crystal & space group & functional & bulk modulus [GPa] \\
\hline
Pt$_{5}$Cu$_{2}$Ge & Pbam, #55 & DFT (r2SCAN) & 224 \\
Mg4Te3Se & P-4m2 & r2SCAN+rVV10 & 41 \\
YReO4 & Cmcm & DFT (r2SCAN) & 173 \\
MgMn$_{2}$(PO$_{4}$)$_{2}$F$_{2}$ & P$\bar{1}$, #2 & r2SCAN+U & 94 \\